Computed values

At the r2SCAN+rVV10 level, a Cr (100)/V₂AlC (0001) stack shows an interface separation energy of 3.88 J m⁻², a shortest interfacial contact distance of 2.40 angstrom and a contact potential Vc of -1.05 eV. At the r2SCAN+rVV10 with HSE06 band edges level, Ag₂F (011̄1)/InSb (110) (remark: this method failed a lab check: a barrier's change between two metals on one substrate) shows an n-type Schottky barrier of -0.36 eV and a p-type Schottky barrier of 0.45 eV. At the r2SCAN level, a film of a-Zn₀.₆Zr₀.₄O₁.₄ on 4H-SiC (remark: a learned potential made the glass) shows an insulator density of 5.322 g/cc and an ε∞ of the gate dielectric of 4.127. According to HSE06 + spin-orbit coupling, the ZnO/Mg₀.₃₁₂₅Cd₀.₁₈₇₅Zn₀.₅O interface (substrate: ZnO(0001)) has a conduction-band edge of the second layer above that of the first layer of -0.059 eV, a calculated Eg(first layer) of 2.472 eV and a calculated Eg(second layer) of 2.675 eV.